DFT results

optB88-vdW//rev-vdW-DF2 run on MoOBr3 (P21/c) (remark: not checked against measurements; open d shells are described poorly without a U) finished: ΔfH at 298 K (harmonic) from Mo(s), O2(g) at 1 bar and Br2(g) at 1 bar = -1.229 eV atom⁻¹
ωB97M-V//ωB97X-D3(BJ) run on gaseous Fe(dmbd)(CO)2, name: dicarbonyl(2,3-dimethylbutadiene)iron (remark: not checked against measurements) finished: anion VDE = 1.87 eV
r²SCAN run on extra Mg atom in FSG dielectric (SiOF) (7% F), charge state +2, ground-state site in each structural model, averaged over models (remark: the glass is a bond-switching model) finished: net Bader charge of Mg = 1.80 e, total magnetic moment = 0 μB
LAK on r²SCAN geometries run on amorphous In-Ga oxide (In:Ga = 3:1), Ga atom (bonded to 5 O; to 4 O without the defect; 3.44 Å from the defect) at an O vacancy (charge +2; the missing O was bonded to 2 In and 2 Ga; nearest metals In at 2.2 Å, Ga at 2.4 Å, In at 2.5 Å, Ga at 2.6 Å and Ga at 3.4 Å) (remark: such values missed their lab check; a learned potential made the glass; includes a lasting rearrangement of the glass; the sign means little, as η is near 1) finished: ⁷¹Ga quadrupolar coupling constant C_Q = -12.3 MHz
r²SCAN ΔSCF on r²SCAN+rVV10 geometries run on Ru(0001)-p(2×2)-O (θ = 1/4, hcp sites), O atom (bonded to O, and to Ru of the surface) of intact adsorbed O2, coverage = 0.99/nm2 (remark: not checked against measurements; at best metastable, as a reacted form is lower) finished: O 1s chemical shift from oxygen bonded to 2 H in the free H2O molecule, vacuum-referenced by adding the adsorbate-free surface's work function = -4.33 eV, O 1s BE shift due to initial-state effects, relative to O with bonds to 2 H in H2O vapor, with the adsorbate-free surface's WF added = 1.97 eV, core-hole screening part of ΔEB(O 1s) relative to O coordinated by 2 H in H2O(g), with the adsorbate-free work function Φ added = -6.30 eV
ωB97M-V//PBE0-D3(BJ) run on gas-phase reaction POCl3 + HF → POFCl2 + HCl finished: enthalpy change of the reaction at 298 K = -52.5 kJ mol⁻¹, reaction free energy at 298 K and 1 bar = -55 kJ mol⁻¹, reaction free energy at 500 K and 1 bar = -57 kJ mol⁻¹, reaction free energy at 700 K and 1 bar = -59 kJ mol⁻¹
harmonic transition-state theory on RPBE//rev-vdW-DF2 run on reaction (Cp)* → cyclo[CCHCHCHCH]* + H* on Rh(111) precovered with 3.0 I per nm², slab area 1.01 × 10⁻¹⁴ cm² per cell finished: log10 of the forward rate coefficient in s⁻¹ at 200 °C = 0.9, log10 of the forward rate coefficient in s⁻¹ at 300 °C = 3.1, log10 of the forward rate coefficient in s⁻¹ at 400 °C = 4.6, log10 of the reverse rate constant in s⁻¹ at 300 °C, per site at unit coverages = 8.7
optB86b-vdW run on 7-ML MoSe2 with AbA/BcB/CaC/AbA/BcB/CaC/AbA interlayer registry, stacking order: bottom → top, anions: uppercase (remark: not checked against measurements) finished: vdW gap d_vdW between layers 1 and 2 from the bottom (atomic plane to atomic plane) = 3.164 angstrom, vdW gap d_vdW between layers 2 and 3 from the bottom (atomic plane to atomic plane) = 3.166 angstrom, vdW gap d_vdW between layers 3 and 4 from the bottom (atomic plane to atomic plane) = 3.166 angstrom, vdW gap d_vdW between layers 4 and 5 from the bottom (atomic plane to atomic plane) = 3.166 angstrom, vdW gap d_vdW between layers 5 and 6 from the bottom (atomic plane to atomic plane) = 3.166 angstrom, vdW gap d_vdW between layers 6 and 7 from the bottom (atomic plane to atomic plane) = 3.165 angstrom